Simulation summary

Q: What does DFT (r2SCAN) give for Os5Al4 in I4/mmm?
A: The enthalpy of formation is -0.37 eV per atom.

Q: What does DFT (r2SCAN) give for Cu5Ge3Li3Ni in P4/nmm, tetragonal?
A: The enthalpy of formation is -0.19 eV per atom.

Q: What does DFT (r2SCAN) give for NbO4Ti in Cmmm, orthorhombic?
A: The net magnetization is 0.14 Bohr magnetons per atom.

Q: What does DFT-PBE give for dicesium telluride (Cs2Te) in Fm-3m, cubic?
A: The cell volume per atom is 60.8 Å³ per atom.

Task: estimate the hybrid DFT (HSE06) result for Cd13Sb10 in P1, triclinic.
Answer: computed E_gap 0.55 eV

Task: estimate the vdW-DF-cx result for tetragonal bismuth(III) oxybromide in P4/nmm, tetragonal.
Answer: enthalpy of formation -1.21 eV per atom
As measured, BiOBr (P4/nmm) has a formation enthalpy of -297 kJ/mol, or -1.03 eV/atom.

Task: estimate the DFT (r2SCAN) result for barium thorium oxide (BaThO3) in Imma, orthorhombic.
Answer: G 51 GPa and modulus of elasticity in tension 133 GPa

Q: What does hybrid DFT (HSE06) give for PrTe2Tl in R-3m, rhombohedral (remark: 4f levels left out)?
A: The computed E_gap is 1.10 eV.

Task: estimate the DFT (r2SCAN) result for LuO4Ru in P21212, orthorhombic.
Answer: net magnetization 0.00 Bohr magnetons per atom

Q: What does a learned potential, on a structure that the potential relaxed and DFT didn't give for SiTcV2 in Ama2, orthorhombic?
A: The volume after relaxation with a machine-learning interatomic potential instead of DFT is 12.94 Å³ per atom, the ΔEf with both energy and relaxation from an ML potential instead of DFT is -0.582 eV per atom and the MLIP energy above competing phases (MLIP-relaxed structure, no DFT relaxation) is -27 meV/atom.

Q: What does DFT (r2SCAN) give for AgCr2Fe3S8 in Imm2, orthorhombic?
A: The maximum local magnetic moment is 3.62 μB, the magnetization is 0.47 T, the absolute spin polarisation at the Fermi level is 24 % and the min(E_non-FM) − EFM is -105 meV per magnetic atom.

Q: What does DFT (r2SCAN) give for B2GdNi2 in C2/c, monoclinic (remark: the magnetic order is undecided)?
A: The net magnetization is 1.44 Bohr magnetons per atom.